Calculated properties

formula & space group & theory & result \\
\hline
rubidium hexafluoronickelate(IV) & #225 & r2SCAN & density 3.84 g/cm³; E$_{hull}$ (compound itself excluded from the hull) -119 meV per atom; cohesive energy (E$_{coh}$) 3.77 eV atom⁻¹ \\
OsK$_2$ONI$_5$ & #62 & r2SCAN+rVV10 & density 4.74 g/cm³; E$_{hull}$ (compound itself excluded from the hull) 69 meV per atom; cohesive energy (E$_{coh}$) 3.32 eV atom⁻¹ \\
WTaKO$_6$ & #160 & r2SCAN & density 6.93 g/cm³; cohesive energy (E$_{coh}$) 6.39 eV atom⁻¹ \\
CdNaP & #62 & optB86b-vdW & density 4.42 g/cm³; E$_{hull}$ (compound itself excluded from the hull) -73 meV per atom \\
PdCdF$_4$ & #140 & r2SCAN & density 6.24 g/cm³; E$_{hull}$ (compound itself excluded from the hull) 24 meV per atom; cohesive energy (E$_{coh}$) 3.38 eV atom⁻¹ \\
TaHfTe & #129 & r2SCAN+rVV10 & density 11.78 g/cm³; E$_{hull}$ (compound itself excluded from the hull) 26 meV per atom; cohesive energy (E$_{coh}$) 6.36 eV atom⁻¹; DOS(E$_F$) 0.57 per eV per atom \\
SmPrO$_2$Te & #129 & r2SCAN & density 7.07 g/cm³; E$_{hull}$ (compound itself excluded from the hull) 3 meV per atom \\
Al$_2$NaKTe$_4$ & #124 & r2SCAN+rVV10 & density 4.32 g/cm³; E$_{hull}$ (compound itself excluded from the hull) 2 meV per atom; cohesive energy (E$_{coh}$) 3.33 eV atom⁻¹ \\